DFT results

- TiPtAg2 (P21/m): PET-OMat-S (machine-learned potential) volume 16.7 Å³ per atom
- Au4 Cu1 Ga1 (Cmmm, #65): hybrid DFT (HSE06) (remark: doubtful: it relaxed to a cell whose proportions differ from the given one's by over 8%) calculated band gap 0.00 eV